At the r2SCAN level, SrZn(CO3)2 (P-4n2) (species: CO2, start: crystal) shows a relative mass loss Δm/m0 for the first CO₂ release step of 16.1 %.